We ran r2SCAN+rVV10 on the band of the Ga-O stretch of O bonded to Al, Ga and In (mixed with the Al-O stretch of O bonded to Al, Ga and In; skeletal bend at In bonded to five O; one mode per cell) at the reacting site before the step O-H* + O-AlMe2* → (O)2AlMe* + CH4 (earlier: AlMe3 monomer binds at O-H and loses Me as CH4) on amorphous InGaZnO4 with 6.9 OH per nm² (1.2 nm² cell) (remark: one small patch, and a learned potential made the glass) and found that its avg. bond length (stretching bonds) is 1.817 Å.